Computed values

Task: estimate the r²SCAN result for tungsten at the [11̄0] tilt Σ11 (113) symmetric coincidence-site-lattice grain boundary in FCC Rh (solute on the Rh site 1.3 Å away from the interface plane, boundary area of 0.84 nm² per solute atom) (remark: this method missed its lab check).
Answer: segregation energy ΔE_seg from a bulk Rh substitutional site (negative if bound) 0.01 eV